First-principles data

With r²SCAN, we obtain for monoclinic Mg6N16Ti9 (space group P2/m) a calculated band gap of 0.89 eV.

Calculations on monoclinic FeNi13O14 (space group C2/m) with r2SCAN+U yield a calculated band gap of 2.05 eV.

With HSE06+D3, we obtain for Ba3Pd(PF6)8 (space group Amm2) a calculated band gap of 3.50 eV.

With HSE, we obtain for orthorhombic O4PbZn2 (space group Cmmm) a calculated band gap of 1.35 eV.

With HSE, we obtain for tetragonal Pb3O2(OH)2·H2O (space group P4_2/nmc) a calculated band gap of 3.97 eV.

Calculations on ZnGa2SnN4 (space group Cmc21) with HSE yield a calculated band gap of 2.05 eV.

With HSE, we obtain for cubic GeS16Zn15 (space group I-43m) a calculated band gap of 2.21 eV.

Calculations on hexagonal O7Pr3V (space group P6_3) with HSE (remark: 4f levels left out) yield a calculated band gap of 4.12 eV.